Simulation summary

crystal & case & functional & remark & out-of-plane IR intensity per cell [km/mol] \\
\hline
SiO2(101) (α-cristobalite, 4.9 single silanols/nm²) & band of the torsion of SH bonded to Mo (one mode per cell) at the reacting site after the step O-MoCl4* + H2S → O-MoCl3(SH)* + HCl (earlier: MoCl5 binds at O-H and loses Cl as HCl), in-plane cell area of 1.6 nm² & DFT (PBEsol) & not checked against measurements; the product may have lower forms & 7.7 \\